DFT results

[r²SCAN + harmonic transition-state theory] Ti2CN (I41/amd), O migration by the interstitial mechanism, at rest O takes a site of N and pushes that atom out, in the fastest direction, along [001] (remark: not checked against measurements; the lowest interstitial has a host atom off its site, which may take a high barrier to reach; in the undisturbed crystal it would dissolve less, bind to vacancies much more strongly and perhaps move faster; most of the impurity would be trapped at vacancies, so a measured diffusivity would be lower; reaching this path from the most stable site may cost more): log10 diffusivity (m²/s, T = 100 °C) = -31.6, log10 diffusivity (m²/s, T = 400 °C) = -20.8, log10 diffusivity (m²/s, T = 800 °C) = -15.8, diffusion Ea (local Arrhenius slope, 400 °C) = 1.79 eV, log10 D0 (D0 in m²/s, T = 400 °C) = -7.4
[optB86b-vdW on r²SCAN geometries] HfC (Fm-3m), Sn_Hf defect, chemical-potential range limited by precipitation of the pure elements or by vacancies forming spontaneously, without other compounds as competing phases (remark: not checked against measurements): Sn impurity formation energy in the Hf-rich limit, referenced to bulk Sn = 5.43 eV, Sn impurity formation energy in the C-rich limit, referenced to bulk Sn = 4.01 eV
[DD-PBE0] O_i defect in amorphous Ga-Zn oxide, cation ratio Ga:Zn = 1:5, site where the defect resides as a peroxide in charge state 0, first O coordinated by Zn (2.02, 2.03, 2.10 Å), second O by Zn (1.96, 2.16 Å), Fermi level at the conduction band minimum, relative to ½O2 (remark: a learned potential made the glass; not checked against measurements, and a related check on crystals missed; a single hole may be bound too weakly; one site in one model; includes a lasting rearrangement of the glass): formation energy in charge state -1 = -0.19 eV
[RPBE//rev-vdW-DF2] the reaction TaF5* → TaF4* + F* on Si-terminated TaSi2(10-12) precovered with 7.9 Cl per nm², 1.53 nm² cell (remark: the surface itself rearranges; counts from the reactant's rearranged layer; the top may be too high, as its layer is in a higher form than the reactant's; may include a further rebuilding of the surface): TS energy vs. gas-phase reactant = 2.85 eV
[harmonic transition-state theory on r²SCAN+rVV10//rev-vdW-DF2] the reaction Ir(cod)(Cp)* → Ir(cyclo[CCHCHCHCH])(cod)* + H* on Ir(211) precovered with 7.7 CO per nm², 1.82 nm² cell, cod: 1,5-cyclooctadiene (remark: the same calculation in rev-vdW-DF2 missed its lab check on clean surfaces' barriers; the saddle has no imaginary mode on a rigid slab; the barrier may be too low, as DFT didn't follow the whole path; may be too fast, as any rise to the separated fragments isn't counted): log10(kf/s⁻¹) at 200 °C = 3.4, log10(kf/s⁻¹) at 300 °C = 5.0, log10(kf/s⁻¹) at 400 °C = 6.1
[harmonic transition-state theory on r²SCAN+rVV10//rev-vdW-DF2] SiH2Br(ads) → SiH2(ads) + Br(ads) on HfSi(210) (Si termination, b < c < a setting) (remark: the same calculation in rev-vdW-DF2 missed its lab check on barriers): log10(kf/s⁻¹) at 200 °C = 9.0, log10(kf/s⁻¹) at 300 °C = 9.6, log10(kf/s⁻¹) at 400 °C = 10.0, log10 of the reverse rate coefficient in s⁻¹ per surface site at 300 °C, for unit coverages of the reacting species = 6.3
[RPBE//rev-vdW-DF2] Co(acac)3 adsorbed on Si-terminated CoSi2(111) precovered with 4.0 CH3 per nm², 1.49 nm² cell, acac: acetylacetonate (remark: the same calculation in rev-vdW-DF2 missed its lab check on clean surfaces): energy of adsorption (negative = exothermic) = 0.42 eV
[harmonic transition-state theory on rev-vdW-DF2] the reaction CHCHCCHCH* → CHCHCCHC* + H* on Rh(100) (remark: this method missed its lab check on barriers): log10(kf/s⁻¹) at 200 °C = 3.8, log10(kf/s⁻¹) at 300 °C = 5.5, log10(kf/s⁻¹) at 400 °C = 6.7, log10 of the reverse rate coefficient in s⁻¹ per surface site at 300 °C, for unit coverages of the reacting species = 7.4
[transition-state theory on HSE06-D3(BJ)//r²SCAN+rVV10] hydroxylated (101) surface of α-cristobalite SiO2, 4.9 OH nm⁻², all single silanols, reaction O-Co(iPr-amd)* + NH3 → O-Co(NH2)* + HiPr-amd (co-reactant's ligand exchange; following O-H* + Co(iPr-amd)2 → O-Co(iPr-amd)* + HiPr-amd; the grafted Co is bonded to one O and one OH of the surface; iPr-amd = N,N'-diisopropylacetamidinato), surface cell area 1.63 nm² (remark: r2SCAN+rVV10 missed its lab check on barriers; a barrierless path may exist; the products lie above the transition state; the reference surface isn't in its lowest form; the reference surface relaxed to a lower form): log10 r (r in s⁻¹ per free site), from the gas phase at 1 Torr and 200 °C = 5.0, log10 r (r in s⁻¹ per free site), from the gas phase at 1 Torr and 300 °C = 4.5, log10 r (r in s⁻¹ per free site), from the gas phase at 1 Torr and 400 °C = 4.1, base-10 logarithm of the rate constant (s⁻¹) at 100 °C, with the adsorbed state as the initial state = 4.7, base-10 logarithm of the rate constant (s⁻¹) at 200 °C, with the adsorbed state as the initial state = 6.3, base-10 logarithm of the rate constant (s⁻¹) at 300 °C, with the adsorbed state as the initial state = 7.4
[HSE06 on r²SCAN geometries] a-In-Zn-O (cation ratio In:Zn = 2:1), O atom (bonded to 3 In at 2.04 to 2.15 Å), defect-free quenched configuration #6 (remark: such values missed their lab check; a learned potential made the glass): ¹⁷O quadrupole coupling C_Q (eQV_zz/h) = 6.29 MHz
[transition-state theory on r²SCAN+rVV10] amorphous SiBCN containing 8 atomic percent hydrogen (modeled as Si28B24N54C8H10), reaction B-C + CH3OH → B-OCH3 + H-C of one molecule with one B-C bond, at a 1.6 Å scissile bond chosen as representative, where the attacked boron has 2 N and 1 C ligands and the leaving carbon binds 4 B, its other bonds at 108°, 118° and 119° to this one (remark: not checked against measurements; the glass is a bond-switching model; this glass's gap and easiest reactions may be those of defects; may be several orders of magnitude too high; no tunnelling or back reaction): log₁₀ k (k in s⁻¹, from the reactant complex, 25 °C) = -25.5, lg r at 25 °C (reaction frequency r per bond in s⁻¹, gas uptake equilibrated at 1 bar) = -25.5
[r²SCAN] Al diffusion along the coincidence interface of Cu(001) with TiN(001), 13:9 lattice match, 33.7° rotation, strains of 1.5% and 1.5% in TiN (remark: this method missed its lab check; an idealized interface): energy barrier for migration along [110] of the pair formed by Al on a Cu site and a Cu vacancy = 0.99 eV, energy barrier for migration along [-110] of the pair formed by Al on a Cu site and a Cu vacancy = 0.99 eV, Em(Al_i) along [110], interstitial or interstitialcy = 1.11 eV, Em(Al_i) along [-110], interstitial or interstitialcy = 1.11 eV
[r²SCAN] interstitial-type In defect near the boundary of non-crystalline HfO2 on non-crystalline InGaZn4O7, 6.0 Å into the amorphous HfO2 from interface 1, bonded to 6 O at charge +3, bonded to 1 Hf + 3 O at charge +1 (remark: one site in one model; one charge is only metastable; the same calculation in HSE06 missed its lab check): ε(+3/+1) − E_VBM, a-InGaZn4O7 = 2.79 eV
[r²SCAN] Ti diffusion along the Ru(0001)/N-terminated TiN(111) coincidence interface, 16:13 lattice match, 13.9° rotation, strains of 0.3% and 0.3% in TiN (remark: this method missed its lab check; an idealized interface): substitutional titanium energy relative to the most stable titanium state there = 0.00 eV, E(Ti_Ru + V_Ru pair) − E(most stable Ti state there) = 0.95 eV
[LAK on r²SCAN geometries] amorphous In-Zn oxide (In:Zn = 1:2), H atom (neighbours Zn at 1.64 Å (which has 3 O), In at 1.89 Å (4 O), In at 2.45 Å (4 O); nearest O at 2.66 and 2.93 Å) at an O vacancy holding one H (charge +1; as H on metal; the missing O was bonded to 2 In and 1 Zn; nearest metals Zn at 1.8 Å, In at 2.0 Å, In at 2.3 Å, In at 3.2 Å and Zn at 3.5 Å) (remark: such values missed their lab check, which had only other elements; a learned potential made the glass): ²H quadrupole coupling constant C_Q = 0.053 MHz, quadrupolar asymmetry parameter ηQ = 0.79
[r²SCAN+rVV10] hydroxylated α-Al2O3(1-102), with 4.1 terminal OH and 4.1 bridging OH per nm², after adsorbing 3.3 HCl per nm², surface unit cell of 1.22 nm² (remark: the starting surface has a lower form): number of broken back bonds per cell = 0